{"formula": "GaY4Te3", "sg": "P4122", "xc": "DFT (r2SCAN)", "shear modulus [GPa]": 36, "Young modulus [GPa]": 90}
{"formula": "In4SrBa5O12(1 0 1) surface", "sg": "Cmmm", "xc": "DFT (r2SCAN)", "E_surf [J m⁻²]": 0.86}